DFT results

baddeleyite (zirconium oxide), vanadium-on-Zr substitution, net spin 2 μB at charge -1 and 3 μB at charge -2
functional: HSE06 + one-dimensional multiphonon theory
remark: such values missed their lab check badly, and real capture can be far faster
electron capture cross-section σ_n at 300 K via direct multiphonon emission, defect charge q = -1 before capture: 3.5e-18 cm²
electron capture cross-section σ_n at 150 K via direct multiphonon emission, defect charge q = -1 before capture: 1e-18 cm²
electron capture cross-section σ_n at 450 K via direct multiphonon emission, defect charge q = -1 before capture: 5.8e-18 cm²
direct multiphonon rate coefficient for electron capture at T = 300 K into the defect with initial charge q = -1: 2.4e-11 cm³/s
apparent activation energy for thermally activated electron capture, from σ_n(T) near 300 K, capture at charge -1: 0.04 eV

ZB gallium monoarsenide, complex formed by an As-site vacancy and a B-on-Ga substitution, net spin 1 μB at charge 0 and 0 μB at charge -1, in a metastable form at charge 0
functional: DD-r2SCAN + one-dimensional multiphonon theory with HSE06 coupling
remark: the same atoms are lower as another defect; a lower electronic state was found; the pair isn't bound at some charges; one vibration describes it poorly; such values missed their lab check badly, and real capture can be far faster
electron capture cross-section σ_n at 300 K via direct multiphonon emission, defect charge q = 0 before capture: 1.4e-14 cm²

zinc-blende Si0.5Ge0.5 [#216], complex formed by a Si-site vacancy and a P-on-Ge substitution, an ordered alloy, net spin 2 μB at charge -1 and 1 μB at charge -2
functional: DD-r2SCAN + one-dimensional multiphonon theory with HSE06 coupling
remark: the spin is unsure; from an extrapolated curve; such values missed their lab check badly, and real capture can be far faster
electron capture cross-section σ_n at 300 K via direct multiphonon emission, defect charge q = -1 before capture: 1.3e-16 cm²

hexagonal La2O3 [P-3m1], Cu on La's site, net spin 1 μB at charge +1 and 0 μB at charge 0
functional: HISS + one-dimensional multiphonon theory with HSE06 coupling
remark: it has rearranged away from the named sites; the same atoms are lower as another defect; the host also self-traps holes; from an extrapolated curve; such values missed their lab check badly, and real capture can be far faster
σ_p (direct multiphonon, 300 K, q = 0): 5.9e-15 cm²

β-trisilicon tetranitride, complex formed by a C-on-Si substitution and a C-on-Si substitution, net spin 1 μB at charge +1 and 0 μB at charge 0, in a metastable form at charge 0
functional: HISS + one-dimensional multiphonon theory with HSE06 coupling
remark: the pair isn't bound at some charges; such values missed their lab check badly, and real capture can be far faster
σ_p (direct multiphonon, 300 K, q = 0): 3.7e-16 cm²

diamond cubic elemental silicon, complex formed by Na at an interstitial site and Au on a lattice site, net spin 1 μB at charge +1 and 0 μB at charge 0
functional: HSE06 + one-dimensional multiphonon theory
remark: the spin is unsure; from an extrapolated curve; such values missed their lab check badly, and real capture can be far faster
σ_p (direct multiphonon, 300 K, q = 0): 9.2e-15 cm²
σ_p (direct multiphonon, 150 K, q = 0): 5.4e-15 cm²
σ_p (direct multiphonon, 450 K, q = 0): 1.1e-14 cm²
hole capture coefficient C_p at 300 K by direct multiphonon capture, initial charge state 0: 1.4e-07 cm³/s
E_a(σ_p) near 300 K, q = 0 before capture: 0.02 eV

HfO2 (hafnium dioxide) [#29], In-on-Hf substitution, net spin 2 μB at charge +1 and 1 μB at charge 0
functional: HISS + one-dimensional multiphonon theory with HSE06 coupling
remark: the same atoms are lower as another defect; near or past the s-wave limit, so it only shows fast capture; such values missed their lab check badly, and real capture can be far faster
σ_p (direct multiphonon, 300 K, q = 0): 1.6e-14 cm²

4H-carborundum, complex formed by a C-site vacancy and a S-on-C substitution, on the hexagonal site of C and the quasi-cubic site of C, net spin 0 μB at charge +2 and 1 μB at charge +1
functional: r2SCAN + one-dimensional multiphonon theory with HSE06 coupling
remark: from an extrapolated curve; other routes probably dominate; such values missed their lab check badly, and real capture can be far faster
electron capture cross-section σ_n at 300 K via direct multiphonon emission, defect charge q = +2 before capture: 6.1e-18 cm²